First-principles data

compound, symmetry, method, remark, magnetic moment [μB per atom]
RhTmSi3, #129, DFT-r2SCAN, 4f moments left out, 0.00